Formula; Symmetry; Functional; Remark; Total-energy difference E − E_Pm [meV atom⁻¹]
Bi₂Se₂Te; R3m; DFT-r2SCAN; doubtful: it includes the strain energy of another functional's geometry; -28.74
SnSi2; I4/mmm; DFT (LDA); doubtful: it includes the strain energy of another functional's geometry; 206.3